CsRbAgCl7 (space group I-4m2) by r2SCAN+D4 (remark: doubtful) → average ε_∞ 5.197, long-wavelength index of refraction (isotropic average) 2.280
CsRbNa2Ti2O6 (space group Amm2) by r²SCAN → average ε_∞ 3.311, long-wavelength index of refraction (isotropic average) 1.819
Ga2SeTeS (space group Cc, No. 9) by r2SCAN+D4 → average ε_∞ 7.133, long-wavelength index of refraction (isotropic average) 2.671
ScSb2Se3SBr (space group Cm, No. 8) by PBEsol (remark: doubtful) → average ε_∞ 11.51, long-wavelength index of refraction (isotropic average) 3.392
Ag2SnF6 (silver tin fluoride) (space group P-31m, No. 162), with the lattice vectors of Na2SnF6 by SG4 (remark: doubtful) → average ε_∞ 3.207, long-wavelength index of refraction (isotropic average) 1.791
CsRb2AgF4 (cesium rubidium silver fluoride) (space group Imm2, No. 44) by r²SCAN → average ε_∞ 2.370, long-wavelength index of refraction (isotropic average) 1.540
ScIn2N3 (space group Imm2) by PBEsol (remark: doubtful) → average ε_∞ 7.202, long-wavelength index of refraction (isotropic average) 2.684
HfLuSbO6 (space group P312, No. 149) by AM05 → average ε_∞ 4.181, long-wavelength index of refraction (isotropic average) 2.045, refractive index difference n_e − n_o -0.176